Relaxed structures from a DFT study of the etch step (*Ge)(*GeH)2GeBr + HBr(g) → (*Ge)(*GeH)GeBr2 + *GeH2 (HBr breaking the Ge-Ge chain bond) on Ge(110), with one H on each top Ge atom

They can include metastable forms, forms that only their symmetry keeps from distorting, and reference structures, such as a clean host or a free molecule. Many lattices were held, and may come from another functional. Learned potentials proposed many of the starting structures, and made any amorphous part.

A slab (2 Br, 60 Ge and 24 H atoms), relaxed in r2SCAN+rVV10 with the first 24 atoms held:
86
Lattice="11.9997 0 0 0 11.3135 0 0 0 27.5" pbc="T T F"
H 2 0.518 6
H 6 0.518 6
H 10 0.518 6
H 0 3.724 6
H 4 3.724 6
H 8 3.724 6
H 2 6.175 6
H 6 6.175 6
H 10 6.175 6
H 0 9.381 6
H 4 9.381 6
H 8 9.381 6
Ge 2 1.414 7.253
Ge 6 1.414 7.253
Ge 10 1.414 7.253
Ge 0 2.828 7.253
Ge 4 2.828 7.253
Ge 8 2.828 7.253
Ge 2 7.071 7.253
Ge 6 7.071 7.253
Ge 10 7.071 7.253
Ge 0 8.485 7.253
Ge 4 8.485 7.253
Ge 8 8.485 7.253
Ge 1.999 -0.001 9.238
Ge 3.999 4.244 9.235
Ge 7.996 4.243 9.237
Ge 11.998 4.243 9.235
Ge 1.998 5.658 9.238
Ge 5.998 5.66 9.241
Ge 9.998 5.657 9.237
Ge 3.996 9.898 9.24
Ge 7.999 9.899 9.237
Ge 11.997 9.903 9.235
Ge 5.997 11.309 9.236
Ge 9.996 11.312 9.236
Ge 1.999 1.404 11.239
Ge 5.998 1.404 11.237
Ge 9.996 1.403 11.236
Ge 3.998 2.823 11.225
Ge 7.997 2.824 11.231
Ge 11.997 2.817 11.222
Ge 1.994 7.075 11.23
Ge 5.999 7.074 11.238
Ge 10.003 7.072 11.23
Ge 3.996 8.491 11.242
Ge 8.001 8.489 11.236
Ge 11.998 8.496 11.235
Ge 1.998 0.002 13.248
Ge 11.997 4.221 13.217
Ge 3.997 4.261 13.2
Ge 8.001 4.253 13.216
Ge 1.984 5.652 13.217
Ge 6.001 5.671 13.24
Ge 10.011 5.65 13.218
Ge 0 9.891 13.248
Ge 6.001 11.279 13.231
Ge 10 11.309 13.242
Ge 3.987 9.882 13.261
Ge 8.012 9.878 13.254
Ge 6.012 1.492 15.14
Ge 1.99 1.43 15.232
Ge 10.004 1.423 15.221
Ge 3.981 2.828 15.169
Ge 8.031 2.842 15.205
Ge 11.994 2.823 15.215
Ge 1.992 7.046 15.21
Ge 10.008 7.049 15.208
Ge 5.997 7.087 15.231
Ge 0.002 8.444 15.218
Ge 3.977 8.447 15.238
Ge 8.018 8.443 15.23
H 4.051 3.737 16.425
H 2.02 0.54 16.495
H 9.988 0.528 16.483
H 7.99 3.724 16.466
H 11.984 3.744 16.455
H 1.979 6.125 16.455
H 10.019 6.131 16.454
H 5.998 6.159 16.472
H 0.005 9.342 16.479
H 3.93 9.337 16.497
H 8.065 9.338 16.487
Br 5.987 0.24 17.138
H 2.967 3.715 17.873
Br 2.05 3.756 18.971

A slab (2 Br, 60 Ge and 24 H atoms), relaxed in r2SCAN+rVV10 with the first 24 atoms held:
86
Lattice="11.9997 0 0 0 11.3135 0 0 0 27.5" pbc="T T F"
H 2 0.518 6
H 6 0.518 6
H 10 0.518 6
H 0 3.724 6
H 4 3.724 6
H 8 3.724 6
H 2 6.175 6
H 6 6.175 6
H 10 6.175 6
H 0 9.381 6
H 4 9.381 6
H 8 9.381 6
Ge 2 1.414 7.253
Ge 6 1.414 7.253
Ge 10 1.414 7.253
Ge 0 2.828 7.253
Ge 4 2.828 7.253
Ge 8 2.828 7.253
Ge 2 7.071 7.253
Ge 6 7.071 7.253
Ge 10 7.071 7.253
Ge 0 8.485 7.253
Ge 4 8.485 7.253
Ge 8 8.485 7.253
Ge 2.001 -0.001 9.238
Ge 3.998 4.244 9.234
Ge 7.996 4.243 9.236
Ge 11.997 4.243 9.235
Ge 1.997 5.659 9.238
Ge 5.997 5.659 9.24
Ge 9.997 5.658 9.238
Ge 0 9.904 9.234
Ge 3.998 9.898 9.241
Ge 8 9.898 9.239
Ge 5.999 11.308 9.235
Ge 9.997 11.311 9.236
Ge 2.003 1.403 11.241
Ge 6.001 1.403 11.236
Ge 10 1.402 11.237
Ge 0.001 2.816 11.223
Ge 4.002 2.823 11.224
Ge 8.001 2.822 11.228
Ge 1.995 7.075 11.23
Ge 5.999 7.072 11.238
Ge 10.003 7.074 11.231
Ge 0 8.498 11.233
Ge 3.998 8.49 11.244
Ge 8.001 8.489 11.24
Ge 10.002 0 13.246
Ge 0.001 4.221 13.218
Ge 3.997 4.257 13.202
Ge 8.006 4.251 13.213
Ge 1.986 5.652 13.218
Ge 6.003 5.666 13.239
Ge 10.014 5.651 13.217
Ge 0.002 9.892 13.249
Ge 6.001 11.281 13.233
Ge 2.001 0.002 13.253
Ge 3.989 9.881 13.265
Ge 8.013 9.88 13.258
Ge 6.012 1.496 15.14
Ge 1.992 1.43 15.239
Ge 10.006 1.426 15.228
Ge 3.979 2.831 15.177
Ge 8.033 2.845 15.205
Ge 11.997 2.826 15.22
Ge 1.992 7.049 15.211
Ge 10.007 7.048 15.209
Ge 5.999 7.079 15.232
Ge 3.982 8.442 15.242
Ge 8.017 8.442 15.234
Ge 11.998 8.445 15.217
H 4.048 3.747 16.43
H 2.021 0.536 16.5
H 9.987 0.529 16.488
H 7.987 3.731 16.464
H 11.986 3.751 16.458
H 1.978 6.123 16.454
H 10.021 6.129 16.456
H 6 6.15 16.472
H 0.001 9.344 16.478
H 3.937 9.332 16.503
H 8.063 9.332 16.494
Br 5.997 0.242 17.137
H 2.953 3.772 17.879
Br 2.042 3.774 18.983

A slab (2 Br, 60 Ge and 24 H atoms), relaxed in r2SCAN+rVV10 with the first 24 atoms held:
86
Lattice="11.9997 0 0 0 11.3135 0 0 0 27.5" pbc="T T F"
H 2 0.518 6
H 6 0.518 6
H 10 0.518 6
H 0 3.724 6
H 4 3.724 6
H 8 3.724 6
H 2 6.175 6
H 6 6.175 6
H 10 6.175 6
H 0 9.381 6
H 4 9.381 6
H 8 9.381 6
Ge 2 1.414 7.253
Ge 6 1.414 7.253
Ge 10 1.414 7.253
Ge 0 2.828 7.253
Ge 4 2.828 7.253
Ge 8 2.828 7.253
Ge 2 7.071 7.253
Ge 6 7.071 7.253
Ge 10 7.071 7.253
Ge 0 8.485 7.253
Ge 4 8.485 7.253
Ge 8 8.485 7.253
Ge 2.012 0.004 9.228
Ge 7.986 4.232 9.231
Ge 11.993 4.242 9.226
Ge 2.003 5.645 9.23
Ge 5.995 5.66 9.239
Ge 9.987 5.659 9.237
Ge 0.018 9.912 9.222
Ge 4.008 9.908 9.237
Ge 7.986 9.908 9.239
Ge 10 11.295 9.222
Ge 6.001 0.02 9.294
Ge 4.007 4.226 9.257
Ge 1.999 1.387 11.238
Ge 9.992 1.379 11.215
Ge 8.006 2.806 11.216
Ge 11.988 2.796 11.19
Ge 2.011 7.065 11.215
Ge 5.982 7.079 11.229
Ge 10.003 7.159 11.171
Ge 0.022 8.514 11.214
Ge 3.99 8.499 11.23
Ge 3.998 2.8 11.265
Ge 7.968 8.523 11.251
Ge 5.992 1.387 11.386
Ge 11.988 4.288 13.1
Ge 8.113 4.357 13.075
Ge 10.064 5.773 13.133
Ge 2.019 5.608 13.176
Ge 6.037 5.621 13.184
Ge 11.982 9.884 13.242
Ge 9.981 11.309 13.237
Ge 4.039 4.193 13.267
Ge 3.934 9.812 13.302
Ge 7.988 9.875 13.318
Ge 1.972 11.305 13.254
Ge 5.931 11.22 13.454
H 6.808 2.325 14.825
Ge 11.942 2.947 15.084
Ge 8.166 3.037 15.063
Ge 1.847 1.488 15.176
Ge 10.019 1.494 15.154
Ge 1.949 6.958 15.177
Ge 6.026 6.976 15.183
Ge 10.027 7.055 15.201
Ge 3.974 8.261 15.2
Ge 0.02 8.438 15.21
Ge 3.873 2.848 15.337
Ge 8.003 8.395 15.257
Ge 5.48 1.017 15.764
H 11.949 3.838 16.349
H 8.017 3.894 16.323
H 1.56 0.629 16.417
H 1.893 6.033 16.417
H 6.03 6.043 16.419
H 10.06 6.065 16.39
H 10.082 0.67 16.453
H 3.971 9.036 16.518
H 0.067 9.331 16.473
H 7.982 9.276 16.527
H 3.785 3.789 16.554
Br 7.24 0.965 17.36
Br 4.067 11.303 17.428

A slab (2 Br, 60 Ge and 24 H atoms), relaxed in r2SCAN+rVV10 with the first 24 atoms held:
86
Lattice="11.9997 0 0 0 11.3135 0 0 0 27.5" pbc="T T F"
H 2 0.518 6
H 6 0.518 6
H 10 0.518 6
H 0 3.724 6
H 4 3.724 6
H 8 3.724 6
H 2 6.175 6
H 6 6.175 6
H 10 6.175 6
H 0 9.381 6
H 4 9.381 6
H 8 9.381 6
Ge 2 1.414 7.253
Ge 6 1.414 7.253
Ge 10 1.414 7.253
Ge 0 2.828 7.253
Ge 4 2.828 7.253
Ge 8 2.828 7.253
Ge 2 7.071 7.253
Ge 6 7.071 7.253
Ge 10 7.071 7.253
Ge 0 8.485 7.253
Ge 4 8.485 7.253
Ge 8 8.485 7.253
Ge 2 -0.001 9.237
Ge 3.997 4.244 9.235
Ge 7.995 4.242 9.236
Ge 11.996 4.244 9.237
Ge 1.997 5.659 9.239
Ge 5.997 5.658 9.24
Ge 9.995 5.657 9.238
Ge -0.001 9.902 9.235
Ge 3.998 9.899 9.238
Ge 8.001 9.9 9.238
Ge 6 11.309 9.237
Ge 9.999 11.312 9.236
Ge 2.001 1.403 11.237
Ge 6 1.405 11.238
Ge 9.999 1.404 11.236
Ge 0 2.819 11.227
Ge 3.999 2.824 11.228
Ge 7.999 2.823 11.228
Ge 1.997 7.075 11.232
Ge 5.999 7.072 11.237
Ge 10.001 7.074 11.231
Ge 4 8.492 11.241
Ge 7.999 8.492 11.24
Ge 11.998 8.493 11.231
Ge 0.002 4.225 13.224
Ge 3.997 4.253 13.209
Ge 8.004 4.255 13.209
Ge 1.99 5.654 13.219
Ge 6 5.667 13.238
Ge 10.013 5.651 13.218
Ge 0 9.888 13.244
Ge 2 11.307 13.241
Ge 6.002 11.289 13.241
Ge 10.002 11.31 13.241
Ge 3.993 9.883 13.261
Ge 8.011 9.883 13.259
Ge 6.003 1.53 15.135
Ge 1.999 1.42 15.221
Ge 10.003 1.424 15.22
Ge 0.003 2.814 15.217
Ge 3.962 2.851 15.202
Ge 8.041 2.856 15.204
Ge 1.998 7.055 15.209
Ge 6.004 7.074 15.233
Ge 10.011 7.051 15.208
Ge 0.003 8.447 15.215
Ge 3.991 8.444 15.235
Ge 8.018 8.441 15.231
H 2.019 0.526 16.484
H 9.983 0.53 16.483
H 0.004 3.725 16.468
H 3.994 3.742 16.456
H 8.009 3.746 16.458
H 1.987 6.136 16.455
H 6.005 6.144 16.471
H 10.02 6.133 16.455
H 0.003 9.349 16.474
H 3.948 9.338 16.494
H 8.061 9.334 16.49
Br 6.004 0.257 17.156
H 5.981 2.354 18.405
Br 5.978 3.669 18.99

A slab (2 Br, 60 Ge and 24 H atoms), relaxed in r2SCAN+rVV10 with the first 24 atoms held:
86
Lattice="11.9997 0 0 0 11.3135 0 0 0 27.5" pbc="T T F"
H 2 0.518 6
H 6 0.518 6
H 10 0.518 6
H 0 3.724 6
H 4 3.724 6
H 8 3.724 6
H 2 6.175 6
H 6 6.175 6
H 10 6.175 6
H 0 9.381 6
H 4 9.381 6
H 8 9.381 6
Ge 2 1.414 7.253
Ge 6 1.414 7.253
Ge 10 1.414 7.253
Ge 0 2.828 7.253
Ge 4 2.828 7.253
Ge 8 2.828 7.253
Ge 2 7.071 7.253
Ge 6 7.071 7.253
Ge 10 7.071 7.253
Ge 0 8.485 7.253
Ge 4 8.485 7.253
Ge 8 8.485 7.253
Ge 2 -0.001 9.239
Ge 3.998 4.244 9.235
Ge 7.996 4.243 9.237
Ge 11.997 4.243 9.235
Ge 1.998 5.658 9.237
Ge 5.997 5.659 9.24
Ge 9.998 5.657 9.237
Ge -0.001 9.903 9.235
Ge 3.997 9.898 9.24
Ge 8 9.899 9.238
Ge 5.998 11.308 9.235
Ge 9.997 11.311 9.236
Ge 2.001 1.403 11.24
Ge 5.999 1.403 11.235
Ge 9.997 1.403 11.235
Ge -0.001 2.816 11.221
Ge 3.999 2.822 11.226
Ge 7.998 2.823 11.23
Ge 1.997 7.075 11.229
Ge 5.999 7.074 11.237
Ge 10.003 7.074 11.229
Ge 0.001 8.496 11.234
Ge 3.998 8.492 11.244
Ge 8 8.489 11.238
Ge 4.001 4.247 13.21
Ge 11.997 4.22 13.215
Ge 8.002 4.251 13.214
Ge 1.99 5.642 13.208
Ge 10.012 5.648 13.212
Ge 6 5.667 13.237
Ge 0.003 9.896 13.246
Ge 6.002 11.284 13.233
Ge 9.999 11.311 13.241
Ge 1.999 0.01 13.258
Ge 3.987 9.888 13.261
Ge 8.011 9.88 13.256
Ge 6.004 1.498 15.142
Ge 1.998 1.44 15.243
Ge 10.001 1.424 15.219
Ge 3.981 2.844 15.202
Ge 8.028 2.841 15.204
Ge 11.992 2.822 15.213
Ge 10.008 7.045 15.202
Ge 1.996 7.06 15.184
Ge 6.004 7.081 15.229
Ge 3.99 8.449 15.237
Ge 8.022 8.443 15.231
Ge 11.996 8.445 15.213
H 4.045 3.746 16.447
H 11.961 3.752 16.448
H 1.983 6.135 16.44
H 2.01 0.543 16.502
H 9.989 0.528 16.48
H 7.994 3.728 16.463
H 10.025 6.129 16.451
H 6 6.157 16.471
H 0.006 9.337 16.479
H 3.93 9.331 16.501
H 8.072 9.331 16.492
Br 6.008 0.225 17.129
H 1.969 4.823 17.813
Br 2.011 3.929 18.928

A slab (2 Br, 60 Ge and 24 H atoms), relaxed in r2SCAN+rVV10 with the first 24 atoms held:
86
Lattice="11.9997 0 0 0 11.3135 0 0 0 27.5" pbc="T T F"
H 2 0.518 6
H 6 0.518 6
H 10 0.518 6
H 0 3.724 6
H 4 3.724 6
H 8 3.724 6
H 2 6.175 6
H 6 6.175 6
H 10 6.175 6
H 0 9.381 6
H 4 9.381 6
H 8 9.381 6
Ge 2 1.414 7.253
Ge 6 1.414 7.253
Ge 10 1.414 7.253
Ge 0 2.828 7.253
Ge 4 2.828 7.253
Ge 8 2.828 7.253
Ge 2 7.071 7.253
Ge 6 7.071 7.253
Ge 10 7.071 7.253
Ge 0 8.485 7.253
Ge 4 8.485 7.253
Ge 8 8.485 7.253
Ge 2 -0.001 9.238
Ge 3.997 4.245 9.234
Ge 7.996 4.244 9.236
Ge 11.996 4.244 9.235
Ge 1.997 5.659 9.238
Ge 5.997 5.659 9.24
Ge 9.997 5.658 9.239
Ge -0.001 9.903 9.235
Ge 3.998 9.898 9.24
Ge 8 9.898 9.239
Ge 5.999 11.309 9.235
Ge 9.997 11.312 9.236
Ge 2.002 1.404 11.239
Ge 6.001 1.404 11.235
Ge 9.999 1.403 11.236
Ge 0 2.818 11.224
Ge 4.001 2.823 11.225
Ge 8.001 2.824 11.228
Ge 1.995 7.075 11.23
Ge 6 7.073 11.238
Ge 10.004 7.074 11.232
Ge 0 8.498 11.234
Ge 3.999 8.491 11.243
Ge 8.002 8.489 11.24
Ge 10.001 0.001 13.245
Ge 0.001 4.221 13.221
Ge 3.997 4.259 13.203
Ge 8.004 4.253 13.213
Ge 1.986 5.654 13.219
Ge 6.002 5.668 13.24
Ge 10.014 5.651 13.219
Ge 0.002 9.894 13.249
Ge 6.001 11.281 13.231
Ge 2.001 0.003 13.251
Ge 3.989 9.881 13.264
Ge 8.013 9.881 13.257
Ge 6.013 1.496 15.138
Ge 1.993 1.429 15.24
Ge 10.006 1.427 15.227
Ge 3.98 2.83 15.176
Ge 8.032 2.845 15.204
Ge 11.998 2.824 15.222
Ge 1.993 7.051 15.212
Ge 6 7.081 15.232
Ge 10.009 7.05 15.209
Ge 0.001 8.447 15.218
Ge 3.982 8.445 15.242
Ge 8.019 8.443 15.234
H 4.053 3.744 16.432
H 2.023 0.532 16.499
H 9.985 0.53 16.487
H 7.986 3.731 16.463
H 11.991 3.745 16.463
H 1.979 6.126 16.455
H 10.022 6.132 16.456
H 6 6.153 16.472
H 0.001 9.347 16.478
H 3.938 9.337 16.501
H 8.064 9.334 16.493
Br 5.995 0.243 17.136
H 3.012 3.812 17.847
Br 2.094 3.89 18.946
